Task: estimate the DFT-PBEsol result for trigonal La₃Bi₂Te(112̄0) (space group P3̄m1) (d_slab = 6.9 Å).
Answer: work function φ 3.30 eV

Task: estimate the hybrid DFT (HSE06) result for monoclinic LiCdInSe₃ (space group Cm).
Answer: shortest interatomic distance 2.509 angstrom

Task: estimate the rVV10 result for monoclinic NbMoWSe₆ (space group Cm).
Answer: density of electronic states g(E) within roughly 0.4 eV on either side of the Fermi level 0.420 states/eV per atom and excess enthalpy over a mechanical mixture of Cm NbMo₂Se₆ and Cm NbW₂Se₆ -0.775 meV per atom

Q: What does r2SCAN+rVV10 give for the (100) surface of ScMnPt2 (space group I4/mmm) (8.2 Å film)?
A: The magnetic moment is 1.14 Bohr magnetons per atom.